La3Pt4 (space group #148), substitutional calcium impurity at the lanthanum site (CaLa), 1 in 12 | DFT (PBEsol) | substitution energy 0.61 eV
Rh6SnSb (space group #225), substitutional indium impurity at the tin site (InSn), 1 in 4 | hybrid DFT (HSE06) | substitution energy 0.76 eV
Pd6SnTe2 (space group #157), substitutional bromine impurity at the tellurium site (BrTe), 1 in 12 | r2SCAN-L (remark: doubtful: it includes the strain energy of another functional's geometry) | substitution energy 0.67 eV
stannite-type copper zinc germanium selenide, substitutional antimony impurity at the zinc site (SbZn), 1 in 4 | DFT (r2SCAN) | substitution energy 2.86 eV
BaZnPb (space group P63/mmc), Cu substituting for Zn, 1 in 8 | hybrid DFT (HSE06) (remark: doubtful: it includes the strain energy of another functional's geometry) | substitution energy 0.32 eV
SnGe3Si (space group Cm), As substituting for Ge (site 4 of 6), 1 in 18 | DFT (LDA) | substitution energy 0.52 eV
LaCu2Sb2 (space group #67), substitutional lead impurity at the antimony site (PbSb) (4-fold site), 1 in 12 | r2SCAN-L (remark: doubtful: it includes the strain energy of another functional's geometry) | substitution energy 0.37 eV
Ga5Al3N5P3 (space group #156), substitutional indium impurity at the gallium site (InGa) (site 4 of 5), 1 in 15 | DFT (r2SCAN) | substitution energy 1.77 eV
LaCu2GeSi (space group I4mm), Bi substituting for Si, 1 in 5 | N12 (remark: doubtful: it includes the strain energy of another functional's geometry) | substitution energy 1.16 eV
Hf3Ir2Au3 (space group #189), substitutional cadmium impurity at the gold site (CdAu), 1 in 9 | DFT (LDA) (remark: doubtful: it includes the strain energy of another functional's geometry) | substitution energy 0.46 eV
rocksalt zirconium carbide, substitutional sodium impurity at the zirconium site (NaZr), 1 in 16 | r2SCAN+SOC | substitution energy 7.13 eV
Ba2LaTaO6 (space group R-3), Na substituting for Ta, 1 in 4 | DFT (PBEsol) (remark: doubtful) | substitution energy 13.26 eV
CsCl-type cobalt aluminide, substitutional indium impurity at the aluminum site (InAl), 1 in 16 | PET-MAD-S 1.6 (machine-learned potential) | substitution energy 2.21 eV
ordered In0.5Al0.5P0.25Sb0.75 (space group #6), substitutional germanium impurity at the antimony site (GeSb) (site 1 of 3), 1 in 12 | PET-OMat-S (machine-learned potential) | substitution energy 0.39 eV
zinc nitride (space group #206), substitutional sulfur impurity at the nitrogen site (SN) (site 2 of 2), 1 in 16 | optB88-vdW (remark: doubtful: it includes the strain energy of another functional's geometry) | substitution energy 0.12 eV
Hf5Te4 (space group #87), substitutional molybdenum impurity at the hafnium site (MoHf) (12-fold site), 1 in 15 | DFT (PBEsol) | substitution energy 0.60 eV
La2Cu2Ga (space group #127), substitutional indium impurity at the gallium site (InGa), 1 in 6 | DFT (LDA) (remark: doubtful: it includes the strain energy of another functional's geometry) | substitution energy -0.23 eV
K3Ta2PbO9 (space group #164), substitutional barium impurity at the potassium site (BaK) (site 1 of 2), 1 in 6 | MACE-MPA-0 (machine-learned potential) | substitution energy -4.40 eV
tetragonal rutile vanadium dioxide, substitutional phosphorus impurity at the vanadium site (P_V), 1 in 8 | DFT (PBEsol) | substitution energy 1.54 eV
Ni5InP (space group #123), substitutional sulfur impurity at the phosphorus site (SP), 1 in 4 | DFT (r2SCAN) | substitution energy 0.93 eV
Cu3SbSe4 (space group #31), substitutional bismuth impurity at the selenium site (BiSe) (site 1 of 3), 1 in 16 | DFT (r2SCAN) | substitution energy 1.18 eV
FeCo2Ga (space group Fm-3m), In substituting for Fe, 1 in 8 | PET-OMat-S (machine-learned potential) | substitution energy 1.20 eV
LaCuHf2N4 (space group #63), substitutional barium impurity at the lanthanum site (BaLa), 1 in 6 | hybrid DFT (HSE06) (remark: doubtful: it includes the strain energy of another functional's geometry) | substitution energy 3.42 eV
iridium oxide (space group #205), substitutional bromine impurity at the oxygen site (BrO), 1 in 16 | SevenNet-0 (machine-learned potential) | substitution energy 3.76 eV
In2S3 (space group R-3c), Nb substituting for In, 1 in 12 | DFT (r2SCAN) | substitution energy -0.45 eV
Ti4C3N (space group Pm-3m), P substituting for N, 1 in 4 | DFT (LDA) (remark: doubtful: it includes the strain energy of another functional's geometry) | substitution energy 4.11 eV
TiWMo2Co12 (space group P-6m2), Ta substituting for Mo, 1 in 6 | r2SCAN+rVV10+SOC | substitution energy -0.87 eV
BaBiSe3 (space group #2), substitutional sulfur impurity at the selenium site (SSe) (5-fold site), 1 in 18 | r2SCAN+SOC (remark: doubtful: it includes the strain energy of another functional's geometry) | substitution energy -0.07 eV
chalcopyrite ZnSiAs2 (space group I-42d), In substituting for Zn, 1 in 8 | DFT (LDA) (remark: doubtful: it includes the strain energy of another functional's geometry) | substitution energy 1.04 eV
Mg2AuGa2 (space group #12), substitutional silver impurity at the magnesium site (AgMg) (9-fold site), 1 in 12 | DFT (r2SCAN) | substitution energy 0.82 eV
Nb9Mo7 (space group #221), substitutional tantalum impurity at the niobium site (TaNb) (next to 8 Nb), 1 in 18 | PET-MAD-S 1.6 (machine-learned potential) | substitution energy -0.05 eV
triclinic copper tungstate, substitutional scandium impurity at the tungsten site (ScW), 1 in 4 | DFT (r2SCAN) (remark: not the ground state) | substitution energy 1.61 eV